DFT results

[r2SCAN molecular dynamics] hydrogen-terminated silicon (111) surface (one H per topmost atom) after uptake of 0.9 HF per square nanometer, recoil ejection of F from the surface, 1.15 nm² slab at 0 K, outermost F with 1 bond to substrate Si, launched at 6.616 eV along the outward normal, single run: F restoring force (t = 6.88 fs) = 3.82 eV/Å, F restoring force (t = 15.16 fs) = 2.88 eV/Å, F restoring force (t = 24.16 fs) = 2.07 eV/Å, F restoring force (t = 36.16 fs) = 1.04 eV/Å, F restoring force (t = 51.16 fs) = 0.46 eV/Å, F restoring force (t = 67.66 fs) = 0.29 eV/Å
[r2SCAN molecular dynamics] fluorinated monoclinic HfO2(001), with 7.6 bridging F per nm², recoil ejection of F from the surface, 8.735 eV primary knock-on atom F in the topmost position, 2 F–Hf bonds to the slab, directed along the normal toward vacuum, 1.06 nm² cell, 0 K, one simulation (remark: the fragment may still share charge with the slab where its flight was stopped): F restoring force (t = 5.84 fs) = 3.11 eV/Å, F restoring force (t = 12.28 fs) = 3.17 eV/Å, F restoring force (t = 18.36 fs) = 2.49 eV/Å, F restoring force (t = 26.66 fs) = 1.70 eV/Å, F restoring force (t = 36.08 fs) = 1.18 eV/Å, F restoring force (t = 44.72 fs) = 0.69 eV/Å